According to HSE06, Ca on Al's site next to Zn on Al's site in wurtzite AlN (P63mc) (charge +1, spin 3/2, about Cs symmetry) (remark: a state with opposed spins is lower; the ground state is unsure) has a total net spin on aluminum atoms of -0.01 electrons, a total net spin on calcium atoms of 0.13 electrons, a total net spin on nitrogen atoms of 2.84 electrons and a total net spin on zinc atoms of 0.04 electrons.

According to DD-PBE0 on HSE06 geometries, interstitial Ni in α-Al2O3 (R-3c) (charge +2, spin 1, about S6 symmetry) has a total net spin on aluminum atoms of -0.01 electrons, a total net spin on nickel atoms of 1.66 electrons and a total net spin on oxygen atoms of 0.34 electrons.